First-principles data

monoclinic In₃BiSe₆ in P2₁/m, no. 11 by HSE06 hybrid DFT -> theoretical band gap 1.82 eV